According to PBEsol ΔSCF on r2SCAN+rVV10 geometries, a C atom (bonded to 3 H and C) of intact adsorbed HexSH on bare Ru(0001) slab (coverage 0.99 per nm²) (remark: its lab check passed, but had no case like this; at best metastable, as a reacted form is lower) has a core-level C 1s binding energy (from the Fermi level, calibrated to one measured line) of 284.25 eV.
At the RPBE//rev-vdW-DF2 level, the Ta(CH3)2* + H* -> Ta(CH3)* + CH4* step on the Al-terminated Al3Ta(110) slab (remark: a lower minimum lies just before the saddle) shows an activation barrier from the separately adsorbed reactants of 0.70 eV.
At the r2SCAN+rVV10//rev-vdW-DF2 level, CH2C(CH2)C(CH)CH* dissociation to CH2C(CH2)CCH* + CH* over the Ru/Si-terminated CsCl-type RuSi(110) slab (remark: not checked against measurements; the surface itself rearranges) shows a reaction energy (each species adsorbed separately) of 0.61 eV.
At the r2SCAN-D4//ωB97X-D3(BJ) level, the gas-phase dissociative electron attachment e⁻ + WCl2(NH2) → WCl2⁻ + NH2 (remark: not checked against measurements; a ground state's spin is unsure) shows a thermochemical threshold energy at 0 K of 2.56 eV.
According to r2SCAN meta-GGA, nitrogen in an interstitial position (N_{i}) in α-aluminium oxide (charge -3) has an on-site force constant of N (softest direction) of 16.3 eV/Å², an on-site force constant of N (intermediate direction) of 27.3 eV/Å² and an on-site force constant of N (stiffest direction) of 35.6 eV/Å².
At the PBEsol ΔSCF on r2SCAN+rVV10 geometries level, a Cl atom (bonded to Ga of the surface) of the adsorbed product of the step HfCl4 → HfCl3* + Cl* on bare (110) face of GaAs (coverage 0.74 per nm²) (remark: its lab check passed, but had no case like this; the product may have lower forms) shows a core-level Cl 2p3/2 binding energy (from the vacuum level of the adsorbate-free surface, calibrated to one measured line) of 202.89 eV.
According to PBEsol on r2SCAN+rVV10 geometries, a free-standing (100) film of 8 cation layers cut from anatase (I41/amd) TiO2 (2×1 cell, with 10 H2O taken up on each face per 72 Å² cell) (remark: not checked against measurements; some molecules are loosely bound and turn easily; sensitive to the arrangement of H) has a magnitude of the difference between its faces' vacuum levels of 0.00 eV.
At the LAK on r2SCAN+rVV10 geometries level, Nb-doped 2H-MoS2 (P63/mmc) with 4.17% of Mo sites substituted (7.7×10²⁰ cm⁻³) (bulk layered crystal, periodic array of neutral dopants, at the undoped r2SCAN+rVV10 lattice, no spin-orbit coupling) (remark: not checked against measurements) shows a Fermi level below the valence band edge (undoped host with as many holes in jellium) of 0.385 eV.
According to transition-state theory on rev-vdW-DF2//r2SCAN+rVV10 (no better than guessing on published processes), the initial uptake of bis(tert-butylimido)bis(dimethylamido)molybdenum after the inhibitor acetic acid (100 Pa; a layer with a one-molecule gap in each cell wherever it stays) on clean TiN(100) versus amorphous SiO2 with a surface OH density of 4.1 per nm² (precursor at 10 Pa) (remark: this method missed its lab check on sticking probabilities; first steps on ideal surfaces, not a film's selectivity; one patch of a glass that a learned potential made; the limits are for a further step that takes 1 s or no time; the slab has a lower form; this approach missed its lab check on selectivity; uptake on SiO2 is rough; uptake on TiN(100) may be too low) has a lower limit of log10 of the uptake rate on TiN(100) over that on SiO2 (150 °C) of -27.9 and a upper limit of log10 of the uptake rate on TiN(100) over that on SiO2 (150 °C) of -26.1.
According to optB88-vdW//r2SCAN+rVV10, the reaction Hf(OtBu)4 → C16H35HfO4* + H* (by C-H scission; Hf(OtBu)4 = tetrakis(tert-butoxo)hafnium) at a full inhibitor layer of butylphosphonic acid (bound by BuPO3H2 → PC4H10O3* + ½ H2; 5.4 per nm²), less one molecule per cell, on W(110) (clean surface) (1.48 nm² cell) (remark: not checked against measurements; from a constrained structure, not a true saddle; the reference layer relaxed to a lower form) has a transition-state energy (relative to the separated reactants) of 3.80 eV, an activation barrier (from the adsorbed state) of 4.94 eV and a shift of the transition-state energy by the inhibitor (inhibited less uninhibited surface, each at its best site) of 6.15 eV.
At the harmonic transition-state theory on RPBE//rev-vdW-DF2 level, RhCl(PF3)* dissociation to Rh(PF3)* + Cl* on the RhAl(110) surface exposing both Al and Rh (remark: the saddle has no imaginary mode on a rigid slab) shows a log10 of the forward rate constant in s⁻¹ (200 °C) of 9.2, a log10 of the forward rate constant in s⁻¹ (300 °C) of 9.8, a log10 of the forward rate constant in s⁻¹ (400 °C) of 10.2 and a log10 of the backward rate constant in s⁻¹ (300 °C, per site at unit coverages) of 10.7.
According to HSE06 ΔSCF, a Si atom (bonded to 1 O at 1.65 Å and 3 Si at 2.35 to 2.54 Å; 1.4 Å from the defect's centre; 0.9 Å into the Si from the interface) at an O vacancy (charge 0; 0.4 Å into the Si from the interface) in a stack of SiO2 on Si(001) under 1.5% biaxial compression (remark: atoms' shifts narrowly missed their lab check; one small model of the interface; the frozen core made Si's shifts 12% too large in test molecules) has a core-level Si 2p binding-energy shift (relative to the mean line inside the Si without the defect) of 1.16 eV.
At the LAK on r2SCAN geometries level, the nearest metal to an H on metal at an O vacancy holding one H (charge +1) in amorphous InGaZnO4 (cooled at 3 K/ps) (remark: such values missed their lab check; a learned potential made the glass; most sites include a lasting rearrangement of the glass) shows a size of the quadrupole coupling C_Q of ⁷¹Ga (mean over 9 sites where that is Ga) of 16.6 MHz, a size of the quadrupole coupling C_Q of ⁷¹Ga (lowest of 9 sites where that is Ga) of 10.0 MHz, a size of the quadrupole coupling C_Q of ⁷¹Ga (highest of 9 sites where that is Ga) of 21.7 MHz and a scatter (1σ) of the size of the quadrupole coupling C_Q of ⁷¹Ga (over 9 sites where that is Ga) of 3.8 MHz.
At the scalar-relativistic ωB97M-V level, the Rh–I pair (neutral atoms, isolated) (lowest electronic state found, classical scattering by the repulsive part of the potential, by centre-of-mass energy) (remark: not checked against measurements) shows a momentum-transfer cross section (at 100 eV) of 5.37 Å², a momentum-transfer cross section (at 300 eV) of 3.52 Å², a momentum-transfer cross section (at 1000 eV) of 1.98 Å² and a momentum-transfer cross section (at 3000 eV) of 1.08 Å².
At the r2SCAN meta-GGA level, layered hexagonal AlN (constrained planar) with 25% of the cations replaced by Y in complete columns along the c axis (stress-free, Al36Y12N48 cell) (remark: not checked against measurements) shows an energy relative to the wurtzite phase of 316.9 meV per formula unit.
According to rev-vdW-DF2, the reaction HN(CH3)2* → N(CH3)2* + H* on Ni/Si-terminated NiSi(111) (remark: not checked against measurements) has a reaction energy (each species adsorbed separately) of -0.30 eV.
According to ωB97M-V//ωB97X-D3(BJ), the gas-phase dissociative ionization e⁻ + MgH(vinyl) → Mg(vinyl)⁺ + H + 2 e⁻ (remark: not checked against measurements) has a thermochemical threshold energy at 0 K of 9.68 eV.
According to LAK on r2SCAN geometries, a Zn atom (bonded to 3 O; to 4 O without the defect; 1.88 Å from the defect) at an O vacancy (charge 0; the missing O was bonded to 1 In and 3 Zn; nearest metals Zn at 1.7 Å, Zn at 1.9 Å, In at 2.2 Å, Zn at 2.4 Å and Zn at 3.1 Å) in In-Zn-O in the amorphous phase (In:Zn at. ratio 1:3) (remark: such values missed their lab check; a learned potential made the glass; it may ionize in a larger cell) has a quadrupole coupling C_Q of ⁶⁷Zn of 13.0 MHz.
At the r2SCAN+rVV10 level, 1L-NbOCl2 in the NbOI2-type phase (at +1% biaxial strain, relaxed from a polar start) (remark: this method missed its lab check) shows a polar displacement of the metals along the metal-oxygen chain axis of 0.150 Å.
According to ωB97X-D3(BJ), gaseous IrF5⁺ (quartet, cation of: iridium pentafluoride) has a shortest Ir-F distance (center to ligand) of 1.779 Å, a longest Ir-F distance (center to ligand) of 1.809 Å, a smallest F-Ir-F angle of 89 degrees and a largest F-Ir-F angle of 165 degrees.
At the rev-vdW-DF2 on r2SCAN+rVV10 geometries level, one Ar atom on free-standing graphene with a divacancy whose 4 rim atoms are replaced by N (remark: r2SCAN+rVV10 missed its lab check on the few such cases measured; partly strain, at r2SCAN+rVV10's lattice constant) shows an energy relative to the free gas (at the transition state for passing through) of 6.01 eV and a barrier to pass through the sheet from its physisorption well of 6.13 eV.
At the r2SCAN+rVV10 level, Ruddlesden-Popper-type Sr3Ti2O7 ((001) film at -3% biaxial strain, space group Ccce) (remark: not checked against measurements) shows a strain energy relative to the stress-free cell of 282.4 meV per formula unit and a mean in-plane stress (positive if tensile) of -9.3 GPa.
According to HSE06 ΔSCF on r2SCAN+rVV10 geometries, an F atom (bonded to C; one of 3 alike) of intact adsorbed CF3COOH on hydroxylated m-HfO2(-111) with terminal and bridging OH coverages of 2.3 and 2.3 nm⁻² (coverage 0.76 per nm²) (remark: its lab check passed, but had no case like this; at best metastable, as a reacted form is lower; a bond of the surface opens) has a core-level F 1s binding energy (from the vacuum level of the adsorbate-free surface, calibrated to one measured line) of 692.69 eV.
At the TASK on r2SCAN+rVV10 geometries level, a short-circuited thin-film capacitor of (001)-oriented P4mm PbTiO3 contacted by the SrO planes of two SrRuO3(001) electrodes (21 cation planes thick, ending in TiO2, cubic perovskite SrRuO3 strained to fit the film, abrupt single-domain model) (remark: the same calculation in HSE06 missed its lab check; sensitive to spin; carriers spilled into the film in r2SCAN+rVV10, so barriers and fields reflect a pinned band edge, not the interface) shows an electron barrier (interface that the polarization points away from) of 1.84 eV, an electron barrier (interface that the polarization points toward) of -0.13 eV, a hole barrier (interface that the polarization points away from) of 0.61 eV and a hole barrier (interface that the polarization points toward) of 2.58 eV.